Computed values

Task: estimate the DFT (LDA) result for RuCu2 (space group Immm).
Answer: computed band gap 0.00 eV

Task: estimate the HLE16 result for trigonal Sn2TiS3Se3 (space group P3m1, No. 156).
Answer: computed band gap 0.42 eV

Task: estimate the r2SCAN+D3(BJ)-ATM result for SrCdOTe (space group P63mc).
Answer: effective mass of electrons 0.22 m_0

Q: What does hybrid DFT (HSE06) give for rhombohedral ZnSiAs2 (space group R3m, No. 160) (+2% (11-20) biaxial strain)?
A: The near-Fermi-level density of states (DOS, window half-width ≈ 0.2 eV) is 0.054 states/eV per atom, the energy relative to the unstrained structure is 6.971 meV per atom and the ⟨σ_∥⟩ (tension positive) is 2.456 GPa.

Task: estimate the HISS result for rhombohedral magnesium mercury telluride (MgHg6Te7) (space group R3m, No. 160) (-1.6% axial strain in the [0001] direction).
Answer: computed smallest valence-to-conduction band gap at the same k-point 0.517 eV, energy relative to the unstrained structure 1.670 meV per atom and uniaxial stress σ (positive in tension) -0.963 GPa

Task: estimate the DFT (r2SCAN) result for rhombohedral H4PbNCl3 (space group R3, No. 146) (+1.12% [1-100]/[0001] shear strain).
Answer: mean distance to the closest neighbouring atom 1.639 Å, shortest Cl–X distance (X in the first shell) 2.257 Å and distance from chlorine to the furthest atom in its first coordination sphere 2.262 Å

Task: estimate the B1WC result for cubic titanium rhodium arsenide (TiRhAs) (space group F-43m, No. 216) (+2% axial strain in the [111] direction).
Answer: computed smallest valence-to-conduction band gap at the same k-point 2.505 eV

Q: What does DFT (PBEsol) give for tetragonal Ti3ReNi2 intermetallic (space group P4/mmm, No. 123) (+3% axial strain in the [100] direction)?
A: The lowest ω_opt(Γ) (< 0 if imaginary) is 96.09 cm-1.

Task: estimate the hybrid DFT (HSE06) result for monoclinic ordered ZnGa0.5Al0.5 (space group C2/m, No. 12) (pressurized to 8 GPa).
Answer: computed band gap 0.00 eV

Q: What does AM05 give for orthorhombic Cd4ZnSe2Te3 (space group Imm2, No. 44)?
A: The effective mass of electrons is 0.06 m_0.

Task: estimate the BLYP result for tetragonal RbKMgGeO4 (space group I-4, No. 82).
Answer: effective mass of electrons 0.41 m_0

Q: What does hybrid DFT (HSE06) give for orthorhombic Sc2SiAl (space group Pmma, No. 51)?
A: The computed band gap is 0.00 eV.

Q: What does hybrid DFT (HSE06) give for cubic CdAuSn intermetallic (space group F-43m, No. 216) (at the lattice parameters of AgAuSn) (remark: without LO-TO splitting)?
A: The highest optical phonon frequency at Γ is 135 cm-1.

Task: estimate the DFT (LDA) result for rhombohedral beryllium cadmium zinc sulfide (BeCd2ZnS4) (space group R3m, No. 160) (remark: doubtful: it includes the strain energy of another functional's geometry).
Answer: formation enthalpy -0.75 eV atom⁻¹

Task: estimate the DFT (r2SCAN) result for In4AlAs3Sb2 (space group R3m) (+0.75% biaxial strain in the (0001) plane).
Answer: lattice parameter along the a axis 4.416 Å, unit-cell parameter c 53.75 Å, calculated density 5.237 g/cm^3, mean distance to the closest neighbouring atom 2.661 Å, shortest As–X distance (X in the first shell) 2.633 Å and distance from arsenic to the furthest atom in its first coordination sphere 2.684 Å

Task: estimate the PET-MAD-S 1.6 (machine-learned potential) result for tetragonal silver zinc iodide (Ag2ZnI4) (space group P-42m, No. 111).
Answer: G_H 6.33 GPa, aggregate Young's modulus Y (VRH) 16.94 GPa, second-order elastic constant C11 23.16 GPa, second-order elastic constant C12 11.48 GPa, second-order elastic constant C13 16.23 GPa and second-order elastic constant C33 23.38 GPa